crystal & system & method & remark & result \\
\hline
the FeB-type TiSi(010) / 7.7 F atoms per nm² / FeB-type TiSi(010) junction & listed from the bottom up, close-packed rows parallel & LAK + Landauer transport & the same calculation in r2SCAN missed its lab check on sharp joins of pure metals; an idealized interface & resistance–area product (RA) 6.48 fΩ m²; ⟨R⟩, average electron reflection probability 61.5 %; ballistic Landauer conductance per unit area 0.09488 ×10¹⁵ S/m² \\
Σ5 (430)/(100)[001] asymmetric tilt grain boundary in fcc Cu & - & PBEsol + Landauer transport & the same calculation in r2SCAN missed its lab check & resistance–area product (RA) 0.213 fΩ m²; average probability that an electron coming from the (430) grain is reflected 21.6 %; average probability that an electron coming from the (100) grain is reflected 17.4 %; ballistic Landauer conductance per unit area 0.9167 ×10¹⁵ S/m² \\
(102) symmetric tilt boundary with tilt axis [010] in C11b MoSi$_2$ & - & r²SCAN + Landauer transport & this method missed its lab check on pure metals' clean boundaries; a lower structure may exist; sensitive to the cell, as the crystal has few channels; may not be converged & resistance–area product (RA) 13.7 fΩ m²; ⟨R⟩, average electron reflection probability 65.0 %; ballistic Landauer conductance per unit area 0.04746 ×10¹⁵ S/m² \\
the C40 NbSi2(0001) / 6.7 Cl atoms per nm² / C40 NbSi2(0001) junction & listed from the bottom up, close-packed rows parallel & r²SCAN + Landauer transport & this method missed its lab check on sharp joins of pure metals; an idealized interface; it has moments that may be an artifact & resistance–area product (RA) 9.46 fΩ m²; ⟨R⟩, average electron reflection probability 76.6 %; ballistic Landauer conductance per unit area 0.08094 ×10¹⁵ S/m² \\
the Σ67 (776)[1-10] symmetric tilt grain boundary in bcc Ta & - & PBEsol + spin-orbit coupling + Landauer transport & the same calculation in r2SCAN missed its lab check; may depend on the cell's size & resistance–area product (RA) 0.845 fΩ m²; ⟨R⟩, average electron reflection probability 59.8 %; ballistic Landauer conductance per unit area 0.7077 ×10¹⁵ S/m² \\
asymmetric 50° ($\bar{3}$ 0 1)/($\bar{5}$ $\bar{1}$ 8) GB in C11b-WSi$_2$ & - & LAK + Landauer transport & the same calculation in r2SCAN missed its lab check on pure metals' clean boundaries; a lower structure may exist; sensitive to the cell, as the crystal has few channels & resistance–area product (RA) 67.8 fΩ m²; average probability that an electron coming from the ($\bar{3}$ 0 1) grain is reflected 89.9 %; average probability that an electron coming from the ($\bar{5}$ $\bar{1}$ 8) grain is reflected 90.9 %; ballistic Landauer conductance per unit area 0.01333 ×10¹⁵ S/m² \\
Σ57 (774)[1-10] symmetric tilt grain boundary in bcc Nb & - & PBEsol + Landauer transport & the same calculation in r2SCAN missed its lab check & resistance–area product (RA) 0.535 fΩ m²; ⟨R⟩, average electron reflection probability 50.3 %; ballistic Landauer conductance per unit area 0.9397 ×10¹⁵ S/m² \\
hcp Ru bicrystal interface, asymmetric 85° grain boundary, plane pair (1 $\bar{1}$ 0 1)/($\bar{5}$ 6 $\bar{1}$ $\bar{7}$) & - & r²SCAN + Landauer transport & this method missed its lab check & resistance–area product (RA) 0.634 fΩ m²; average probability that an electron coming from the (1 $\bar{1}$ 0 1) grain is reflected 50.7 %; average probability that an electron coming from the ($\bar{5}$ 6 $\bar{1}$ $\bar{7}$) grain is reflected 51.6 %; ballistic Landauer conductance per unit area 0.8066 ×10¹⁵ S/m² \\
asymmetric 44.4° grain boundary (1 -11 5)/(-1 -1 1) (Σ21) in bcc W & - & PBEsol + Landauer transport & the same calculation in r2SCAN missed its lab check; a form of nearly equal energy has another resistance & resistance–area product (RA) 1.15 fΩ m²; average probability that an electron coming from the (1 $\bar{1}$1 5) grain is reflected 51.7 %; average probability that an electron coming from the ($\bar{1}$ $\bar{1}$ 1) grain is reflected 51.5 %; ballistic Landauer conductance per unit area 0.4507 ×10¹⁵ S/m² \\
Σ13(320) symmetric tilt boundary about [001] in face-centered cubic silver & - & PBEsol + Landauer transport & the same calculation in r2SCAN missed its lab check & resistance–area product (RA) 0.125 fΩ m²; ⟨R⟩, average electron reflection probability 10.1 %; ballistic Landauer conductance per unit area 0.8065 ×10¹⁵ S/m² \\
C11b WSi2(110) / 4 atomic planes of hcp Ru(0001) / C11b WSi2(110) junction & listed from the bottom up, matched at 1:3:1 surface cells, strained by up to 2.5%, close-packed rows parallel & LAK + Landauer transport & the same calculation in r2SCAN missed its lab check on sharp joins of pure metals; an idealized interface; sensitive to the cell, as the crystal has few channels; a lower structure may exist & resistance–area product (RA) 11.9 fΩ m²; ⟨R⟩, average electron reflection probability 60.1 %; ballistic Landauer conductance per unit area 0.05040 ×10¹⁵ S/m² \\
two Os$_2$Al$_3$-type Ru$_2$Al$_3$(110) electrodes joined by 8 F atoms per nm² & listed from the bottom up, close-packed rows parallel & r²SCAN + Landauer transport & this method missed its lab check on sharp joins of pure metals; an idealized interface; a lower structure may exist & resistance–area product (RA) 5.22 fΩ m²; ⟨R⟩, average electron reflection probability 72.8 %; ballistic Landauer conductance per unit area 0.1396 ×10¹⁵ S/m² \\
stack of fcc iridium (111) topped by MoSi$_2$ (110) in its C11b phase & listed from the bottom up, matched at 3:1 surface cells, strained by up to 2.2%, close-packed rows parallel & r²SCAN + Landauer transport & this method missed its lab check on sharp joins of pure metals; an idealized interface; sensitive to the cell, as the crystal has few channels & resistance–area product (RA) 13.2 fΩ m²; mean probability of electron backscattering into the lower Ir for incidence from that side 97.1 %; R̄ for electrons incident from the upper MoSi$_2$ 51.5 %; ballistic Landauer conductance per unit area 0.05612 ×10¹⁵ S/m² \\
Σ77 (8-23)[11-2] symmetric tilt grain boundary in CsCl-type IrAl & - & PBEsol + spin-orbit coupling + Landauer transport & the same calculation in r2SCAN missed its lab check on pure metals' clean boundaries; may not be converged & resistance–area product (RA) 6.43 fΩ m²; ⟨R⟩, average electron reflection probability 66.7 %; ballistic Landauer conductance per unit area 0.1037 ×10¹⁵ S/m² \\
asymmetric 55.9° tilt grain boundary about [110], (-1 1 11)/(-7 7 5) in bcc Mo & - & r²SCAN + Landauer transport & this method missed its lab check & resistance–area product (RA) 0.998 fΩ m²; average probability that an electron coming from the ($\bar{1}$ 1 11) grain is reflected 55.7 %; average probability that an electron coming from the ($\bar{7}$ 7 5) grain is reflected 54.3 %; ballistic Landauer conductance per unit area 0.5515 ×10¹⁵ S/m² \\
the C40 TaSi2(0001) / 6.7 O atoms per nm² / C40 TaSi2(0001) junction & listed from the bottom up, close-packed rows parallel & LAK + Landauer transport & the same calculation in r2SCAN missed its lab check on sharp joins of pure metals; an idealized interface; a lower structure may exist & resistance–area product (RA) 6.80 fΩ m²; ⟨R⟩, average electron reflection probability 69.6 %; ballistic Landauer conductance per unit area 0.1024 ×10¹⁵ S/m² \\
two-terminal structure with fcc Rh(111) leads joined by a bcc Mo(110) film of 4 atomic layers & listed from the bottom up, matched at 6:5:6 surface cells, strained by up to 3%, each crystal's close-packed rows turned from the last one's by 19° then 19°, the two leads twinned & LAK + Landauer transport & the same calculation in r2SCAN missed its lab check on sharp joins of pure metals; an idealized interface; a lower structure may exist & resistance–area product (RA) 1.73 fΩ m²; ⟨R⟩, average electron reflection probability 79.6 %; ballistic Landauer conductance per unit area 0.4611 ×10¹⁵ S/m² \\
Pt-rich antiphase boundary on (1 1 1) with displacement vector 1/2[1 0 0] in fluorite PtAl2 & - & r²SCAN + Landauer transport & this method missed its lab check on pure metals' clean boundaries & resistance–area product (RA) 0.817 fΩ m²; ⟨R⟩, average electron reflection probability 43.1 %; ballistic Landauer conductance per unit area 0.5274 ×10¹⁵ S/m² \\
fcc Ir(111) / Rh2Si-terminated MnP-type RhSi(101) junction & listed from the bottom up, matched at 12:3 surface cells, strained by up to 1.8%, close-packed rows parallel & LAK + Landauer transport & the same calculation in r2SCAN missed its lab check on sharp joins of pure metals; an idealized interface; may not be converged; sensitive to the cell, as the crystal has few channels & resistance–area product (RA) 5.98 fΩ m²; mean probability of electron backscattering into the lower Ir for incidence from that side 93.9 %; R̄ for electrons incident from the upper RhSi 41.5 %; ballistic Landauer conductance per unit area 0.1133 ×10¹⁵ S/m² \\
Σ9 (552)/(-1-12)[1-10] asymmetric tilt grain boundary in CsCl-type RhAl & - & LAK + Landauer transport & the same calculation in r2SCAN missed its lab check on pure metals' clean boundaries & resistance–area product (RA) 4.19 fΩ m²; average probability that an electron coming from the (552) grain is reflected 62.6 %; average probability that an electron coming from the ($\bar{1}$$\bar{1}$2) grain is reflected 63.6 %; ballistic Landauer conductance per unit area 0.1507 ×10¹⁵ S/m² \\
W/WO$_2$/W sandwich with bcc (110) leads and ~7 Å of melt-quenched WO$_2$ & the lowest in energy of 3 small samples, listed from the bottom up, close-packed rows parallel & PBEsol + Landauer transport & the same calculation in r2SCAN missed its lab check on sharp joins of pure metals; a learned potential made the glass; the film has reacted with the leads & resistance–area product (RA) 7.71 fΩ m²; ⟨R⟩, average electron reflection probability 87.3 %; ballistic Landauer conductance per unit area 0.1131 ×10¹⁵ S/m² \\
Rh/TiN/Rh sandwich with fcc (111) metal and a 3-plane, N-terminated B1 TiN(111) interlayer & listed from the bottom up, matched at 9:7:9 surface cells, strained by up to 1.2%, each crystal's close-packed rows turned from the last one's by 19° then 19°, the two leads aligned & LAK + Landauer transport & the same calculation in r2SCAN missed its lab check on sharp joins of pure metals; an idealized interface & resistance–area product (RA) 3.13 fΩ m²; ⟨R⟩, average electron reflection probability 87.5 %; ballistic Landauer conductance per unit area 0.2792 ×10¹⁵ S/m² \\
fcc Cu(111) / L12 Al3Zr(111) junction & listed from the bottom up, matched at 16:3 surface cells, strained by up to 0.5%, each crystal's close-packed rows turned from the last one's by 30° & r²SCAN + Landauer transport & this method missed its lab check on sharp joins of pure metals; an idealized interface & resistance–area product (RA) 1.38 fΩ m²; mean probability of electron backscattering into the lower Cu for incidence from that side 63.6 %; R̄ for electrons incident from the upper Al$_3$Zr 47.8 %; ballistic Landauer conductance per unit area 0.4047 ×10¹⁵ S/m² \\
the (11-21) twin boundary in WC-type WC & - & PBEsol + spin-orbit coupling + Landauer transport & the same calculation in r2SCAN missed its lab check on pure metals' clean boundaries & resistance–area product (RA) 5.20 fΩ m²; ⟨R⟩, average electron reflection probability 59.1 %; ballistic Landauer conductance per unit area 0.1136 ×10¹⁵ S/m² \\
Al-terminated θ-CuAl2(110) / about 10 Å of melt-quenched TiN / Al-terminated θ-CuAl2(110) junction & the lowest in energy of 3 small samples, listed from the bottom up, close-packed rows parallel & PBEsol + Landauer transport & the same calculation in r2SCAN missed its lab check on sharp joins of pure metals; a learned potential made the glass; may not be converged & resistance–area product (RA) 4.69 fΩ m²; ⟨R⟩, average electron reflection probability 81.0 %; ballistic Landauer conductance per unit area 0.1730 ×10¹⁵ S/m² \\
asymmetric 26.5° grain boundary (7 -12 4)/(-13 -6 2) (Σ19) in L12 Al3Sc & - & PBEsol + Landauer transport & the same calculation in r2SCAN missed its lab check on pure metals' clean boundaries; a lower structure may exist; may depend on the cell's size & resistance–area product (RA) 1.77 fΩ m²; average probability that an electron coming from the (7 $\bar{1}$2 4) grain is reflected 49.9 %; average probability that an electron coming from the ($\bar{1}$3 $\bar{6}$ 2) grain is reflected 50.8 %; ballistic Landauer conductance per unit area 0.2846 ×10¹⁵ S/m² \\
Σ49 (853)[-111] symmetric tilt grain boundary in fcc Al & - & LAK + Landauer transport & the same calculation in r2SCAN missed its lab check & resistance–area product (RA) 0.381 fΩ m²; ⟨R⟩, average electron reflection probability 34.4 %; ballistic Landauer conductance per unit area 0.9025 ×10¹⁵ S/m² \\
fcc Rh(111) / Si-terminated fluorite CoSi2(111) junction & listed from the bottom up, matched at 13:7 surface cells, strained by up to 1.3%, each crystal's close-packed rows turned from the last one's by 5° & PBEsol + Landauer transport & the same calculation in r2SCAN missed its lab check on sharp joins of pure metals; an idealized interface & resistance–area product (RA) 1.78 fΩ m²; mean probability of electron backscattering into the lower Rh for incidence from that side 82.3 %; R̄ for electrons incident from the upper CoSi$_2$ 54.2 %; ballistic Landauer conductance per unit area 0.3833 ×10¹⁵ S/m² \\
the CsCl-type RuAl(110) / 4 atomic planes of rock-salt TiN(001) / CsCl-type RuAl(110) junction & listed from the bottom up, matched at 7:10:7 surface cells, strained by up to 0.9%, each crystal's close-packed rows turned from the last one's by 9° then 9° & LAK + Landauer transport & the same calculation in r2SCAN missed its lab check on sharp joins of pure metals; an idealized interface; a lower structure may exist & resistance–area product (RA) 4.96 fΩ m²; ⟨R⟩, average electron reflection probability 87.0 %; ballistic Landauer conductance per unit area 0.1755 ×10¹⁵ S/m² \\
Σ5 (310)[001] symmetric tilt grain boundary in fluorite CoSi2 & - & r²SCAN + Landauer transport & this method missed its lab check on pure metals' clean boundaries; a lower structure may exist & resistance–area product (RA) 2.36 fΩ m²; ⟨R⟩, average electron reflection probability 65.2 %; ballistic Landauer conductance per unit area 0.2765 ×10¹⁵ S/m² \\
the Σ75 (7-51)[11-2] symmetric tilt grain boundary in fcc Ir & - & LAK + Landauer transport & the same calculation in r2SCAN missed its lab check & resistance–area product (RA) 0.504 fΩ m²; ⟨R⟩, average electron reflection probability 50.2 %; ballistic Landauer conductance per unit area 0.9955 ×10¹⁵ S/m² \\
the Al-terminated θ-CuAl2(110) / 8.2 H atoms per nm² / Al2-terminated θ-CuAl2(110) junction & listed from the bottom up, close-packed rows parallel & r²SCAN + Landauer transport & this method missed its lab check on sharp joins of pure metals; an idealized interface & resistance–area product (RA) 0.690 fΩ m²; ⟨R⟩, average electron reflection probability 38.2 %; ballistic Landauer conductance per unit area 0.5534 ×10¹⁵ S/m² \\